Computed values

DFT (PBEsol) run on Cd₅S₃Se₂ in I4̄m2, (100) surface, 6.3 Å film finished: calculated smallest direct gap = 1.532 eV
DFT (PBE) run on PtCdSb₃ in I4mm, 2D sheet, 3 layers finished: density of states within about 0.2 eV of the Fermi level = 0.512 states/eV per atom
DFT (PBEsol) run on MgHgS₂ in R3m, nitrogen-for-sulfur substitution (next to 1 Hg and 3 Mg), under +1.5% of biaxial strain in the (0001) plane ({111} on the underlying cubic axes), 25% N finished: net spin moment of the cell = 1 μB
bond-order (force field) run on Cd₃Se₂Te in P3m1 finished: volume = 30 Å³ per atom
SevenNet-l3i5 (machine-learned potential) run on Zn2SSe in P3m1 finished: formation energy = -0.7 eV per atom
DFT (PBE) run on KPb₂ in Fd3̄m, neutral lead interstitial, 24-atom cell finished: largest shift of a host atom = 1.378 Å
HSE03 run on Al₂SeS, 2D sheet finished: ionization potential = 6.5 eV
PET-MAD-S 1.6 (machine-learned potential) run on BaCu₂As₂ in I4/mmm finished: volume = 21 Å³ per atom
DFT (PBE) run on AuCu₅, (001)-oriented film, about 13 Å thick ({111} on the underlying cubic axes), with Mg for the outermost Cu finished: work function = 3.6 eV
DFT (PBEsol) run on ScNbSe2Te2, Sn substituting for Sc in a sheet, 25% Sn finished: work function = 5.2 eV
r²SCAN+rVV10 run on Zr2As3Se in P4mm, Br substituting for Se, 1 in 4 (remark: doubtful: it includes the strain energy of another functional's geometry) finished: substitution energy = 0.7 eV
SevenNet-0 (machine-learned potential) run on Ba₂Pd₄Bi₃As in I4mm (remark: doubtful: it relaxed to a cell whose proportions differ from the given one's by over 8%) finished: highest zone-centre vibration of the computed cell = 180.8 cm⁻¹, energy of mixing from BaPd2As2 and BaPd2Bi2 in the P4/mmm structure = 8.454 meV/atom
DFT (r2SCAN) run on AlGaPBr, sheet finished: ionization potential = 5.6 eV
PBE+rVV10L run on MoReS₂Se₂ in Cm finished: density of states within about 0.2 eV of the Fermi level = 0.415 states/eV per atom
PW91 run on TaNbSe8 in P422 finished: density of states within about 0.4 eV of the Fermi level = 0.273 states/eV per atom
DFT (r2SCAN) run on Ga₄PN₃ in P4̄3m, carbon-for-nitrogen substitution, 1 in 12 finished: lattice constant a = 4.753 Å, mean distance from the doped site to its 4 nearest neighbours = 2.007 Å, change in volume per atom = 0.459 %